Task: estimate the HSE06 result for Hf3Ni3As4 (I-43d).
Answer: computed band-gap energy 1.24 eV